First-principles data

An O atom (bonded to 2 In and 1 Ga; 2.92 Å from the defect) at interstitial H (charge -1; as a hydroxyl; nearest metals In at 2.6 Å, Zn at 2.7 Å, In at 2.7 Å, Ga at 3.0 Å and Ga at 3.1 Å) in amorphous InGaZnO4 of low density (4.75 g/cm³) was studied in r2SCAN meta-GGA (remark: not checked against measurements; a learned potential made the glass; metals trap two of the electrons, and in HSE06 such forms are almost never as stable as charge +1; without the cell's charged background, about 0.2 eV higher per unit of positive charge; with the core hole its sign may differ), where its initial-state ΔBE(O 1s) vs. the O mean in the defect-free film equals -0.19 eV and its ΔEB(O 1s, initial state) with respect to the same site in the defect-free cell equals -0.13 eV.
Within r2SCAN meta-GGA, an O atom (bonded to 4 In; 3.84 Å from the defect) at interstitial H (charge +1; as a hydroxyl; nearest metals Ga at 2.4 Å, Zn at 2.6 Å, Zn at 2.8 Å, Ga at 2.8 Å and In at 3.0 Å) in amorphous In-Ga-Zn oxide (In:Ga:Zn = 1:1:2) (remark: not checked against measurements; a learned potential made the glass; without the cell's charged background, about 0.2 eV higher per unit of positive charge; with the core hole its sign may differ) is found to have an initial-state ΔBE(O 1s) vs. the O mean in the defect-free film of -0.25 eV and a ΔEB(O 1s, initial state) with respect to the same site in the defect-free cell of 0.07 eV.
Within r2SCAN meta-GGA, an O atom (bonded to 3 In and 1 Ga; 3.99 Å from the defect) at interstitial H (charge -1; as a hydroxyl; nearest metals In at 2.4 Å, In at 2.5 Å, In at 2.8 Å, In at 2.9 Å and In at 2.9 Å) in amorphous In-Ga-Zn-O (In:Ga:Zn = 4:1:1) (remark: not checked against measurements; a learned potential made the glass; it may ionize in a larger cell; metals trap two of the electrons, and in HSE06 such forms are almost never as stable as charge +1; includes a lasting rearrangement of the glass; without the cell's charged background, about 0.2 eV higher per unit of positive charge; with the core hole its sign may differ) is found to have an initial-state ΔBE(O 1s) vs. the O mean in the defect-free film of -0.07 eV and a ΔEB(O 1s, initial state) with respect to the same site in the defect-free cell of 0.07 eV.
An O atom (of a hydroxyl; neighbours In at 2.14 Å (which has 4 O), In at 2.25 Å (6 O), In at 2.40 Å (6 O); H at 0.990 Å; 0.99 Å from the defect) at interstitial H (charge +1; as a hydroxyl; nearest metals In at 2.6 Å, In at 2.7 Å, In at 2.8 Å, Ga at 2.8 Å and In at 3.0 Å) in amorphous In-Ga-Zn oxide (In:Ga:Zn = 3:1:1) was studied in r2SCAN meta-GGA (remark: not checked against measurements; a learned potential made the glass; without the cell's charged background, about 0.2 eV higher per unit of positive charge; with the core hole its sign may differ), where its initial-state ΔBE(O 1s) vs. the O mean in the defect-free film equals 1.12 eV and its ΔEB(O 1s, initial state) with respect to the same site in the defect-free cell equals 1.56 eV.